Computed values

bare anatase TiO2(101), surface Ti atom (bonded to 5 O, and to N of the adsorbate; 0.7 Å below the adsorbate-free surface's top heavy atom) beside the adsorbed product of the step Hf(NMe2)3* → Hf(NMe2)2* + NMe2* (earlier: Hf(NMe2)4 dissociates at its bond to NMe2), coverage 0.86 per nm² / PBEsol ΔSCF on r²SCAN+rVV10 geometries (remark: its lab check passed, but had no case like this; its calibration, in a metal, may not carry over; the product may have lower forms; less sure, as electrons probably drifted into a level that the hole pulls down; less sure for a transition metal in a compound) / Ti 2p3/2 BE (vs. E_vac of the adsorbate-free surface, one-point calibration to experiment): 462.52 eV